Simulation summary

[PBEsol] trigonal P2 Sr1 Zn2 (P3̄m1), (112̄0) face, t_film = 6.1 Å: surface formation energy = 0.80 J m⁻²